β-Si$_3$N$_4$(0001) with surface densities of 6.0 NH$_2$/nm² and 6.0 NH/nm², etch step (*N)SiF3 + HF(g) + HF(g) → *NH + HF(g) + SiF4(g) (HF breaking the last Si-N back bond, with a second HF as the proton's relay; once the site has reacted with 2 HF; the site also has a dative bond), 1.50 nm² slab cell
functional: RPBE//r²SCAN+rVV10
remark: not checked against measurements; a proton is already shared or passed in the adsorbed state; other bonds change too; the reference surface relaxed to a lower form
co-adsorption energy of both molecules before reaction (negative if bound): -1.06 eV

amorphous SiO$_2$ slab with an areal density of 4.1 OH per nm², etch step (*O)3Si(OH) + HF(g) + NH3(g) → (*O)3SiF + H2O(g) + NH3(g) (HF replacing OH, with NH3 as the proton's relay), initial first coordination shell of one Si: four O neighbors at 1.60, 1.63, 1.64, 1.64 Å, in-plane cell area 1.45 nm²
functional: ωB97M-V//r²SCAN+rVV10
remark: not checked against measurements; a proton is already shared or passed in the adsorbed state; one patch of a glass that a learned potential made; one site of one small amorphous model; the surface is metastable, as it has a lower form
co-adsorption energy of both molecules before reaction (negative if bound): -1.62 eV